Simulation summary

Crystal; Space group; Theory; Remark; Energy relative to the composition-weighted average of RuCu4Au4 and RuCo4Cu4 in their I4/mmm forms [meV atom⁻¹]
RuCo3Cu4Au; Imm2; PET-OMat-S (machine-learned potential); doubtful: the cell and its end members may not have kept one structure; 34.26